We ran HSE03+SOC on C₈H₉FN₂O₃ in P1̄ (remark: doubtful) and found that its electron effective mass m* is 3.80 mₑ.
When SrZrP₂O₈ in P3̄m1 is calculated with DFT-PBEsol, the average volume per atom is 14.0 Å^3/atom.
We ran DFT-PBEsol on Sc₃TiN₄ in P2/c and found that its average volume per atom is 10.6 Å^3/atom.
When BaZnBiH in P3m1 (on the lattice of SrZnBiH) is calculated with vdW-DF3-opt2, the calculated lowest direct bandgap is 0.613 eV.
We ran DFT-r2SCAN on InGa6Sb7 in R3m and found that its ΔE_f is -0.22 eV/atom.
When CrPt₄CoP in P4/mmm is calculated with PBEsol+SOC (remark: doubtful), the N(E) within ~0.2 eV of E_F is 1.071 states/eV per atom, the largest local magnetic moment (spin contribution) is 2.523 μ_B and the magnitude of the largest atomic orbital magnetic moment is 0.121 μ_B.
We ran PET-OMAD-S (machine-learned potential) on BaZrF₆ (barium hexafluorozirconate) in Fm3̄m (-1.5% biaxial strain in the (110) plane) and found that its elastic strain energy is 2.275 meV atom⁻¹ and its mean biaxial stress (tension positive) is -1.037 GPa.
When MnGeF6 in P-1 is calculated with HSEsol, the calculated band gap is 5.08 eV.
When Ir₇Al₃ in C2/m (-1% biaxial strain in the (010) plane) is calculated with optB88-vdW, the calculated band gap is 0.00 eV.
When Zr₆GeSb₂ in P6̄ is calculated with DFT (LDA) (remark: doubtful: it includes the strain energy of another functional's geometry), the energy relative to the P6̄2m ordering with 50% unlike pairs is 76.19 meV atom⁻¹.
When BiSbSe2Te in P3m1 is calculated with r2SCAN+rVV10, the average volume per atom is 30.5 Å^3/atom.
We ran PBEsol+DMFT on MnIn₁₂ in Im3̄ (at 1 GPa) and found that its largest long-lived d-shell local moment in the paramagnetic state is 3.624 μ_B and its maximum equal-time d-shell moment is 3.747 μ_B.
We ran DFT-HSE06 on CaHfN₂ in Imma (C2/m order) (remark: doubtful: it includes the strain energy of another functional's geometry) and found that its ΔE_f is -1.53 eV/atom.
We ran DFT-HSE06 on TaAg₈ in I4/mmm (+1.6% biaxial strain in the (001) plane, other dimensions held) and found that its calculated band gap is 0.00 eV.
When Hf₂CSe in P6₃/mmc is calculated with rev-vdW-DF2 (remark: doubtful: it includes the strain energy of another functional's geometry), the ΔE_f is -1.26 eV/atom.
When Y₂FeCoGe₄ in C2 (+1.5% biaxial strain in the (001) plane) is calculated with DFT-r2SCAN, the longest Fe bond length in the first coordination shell is 2.381 angstrom and the lattice strain Δd/d_0 of the (001) planes is -1.731 %.